a Ga vacancy near the interface of HfO2 on GaN(0001), 6.1 Å into the GaN from interface 1, the Ga face, (0001), of GaN against HfO2, at a site bonded to 4 N / DFT-HSE06 (remark: one site in one model; this method missed its lab check) / vertical transition level relative to the valence band maximum of GaN, q = 0 → -1 1.85 eV / lattice relaxation energy following the vertical 0 → -1 transition 0.50 eV / vertical transition level relative to the valence band maximum of GaN, q = -1 → 0 0.81 eV / lattice relaxation energy following the vertical -1 → 0 transition 0.54 eV / mass-weighted structural difference between the equilibrium geometries in charge states 0 and -1 1.9 amu^½ Å